Simulation summary

According to HSE06 on r2SCAN geometries, an O atom (bonded to 1 In, 1 Ga and 2 Zn; to 2 In and 2 Zn without the defect; 3.78 Å from the defect) at an O vacancy holding one H (charge -1; as H on metal; the missing O was bonded to 1 In, 1 Ga and 2 Zn; nearest metals Zn at 1.7 Å, Zn at 1.8 Å, Ga at 1.8 Å, In at 2.6 Å and Zn at 3.3 Å) in amorphous InGaZnO4 (cooled at 270 K/ps) (remark: such values missed their lab check; a learned potential made the glass; it may ionize in a larger cell; metals trap two of the electrons, and in HSE06 such forms are almost never as stable as charge +1) has a quadrupole coupling C_Q of ¹⁷O of 2.45 MHz.
According to r2SCAN with semicore states, an O atom (bonded to 1 In and 2 Zn at 1.82 to 2.05 Å) in amorphous 1:1:2 indium-gallium-zinc oxide (defect-free, quenched sample 4) (remark: such values missed their lab check; a learned potential made the glass) has a quadrupole coupling C_Q of ¹⁷O of 5.08 MHz.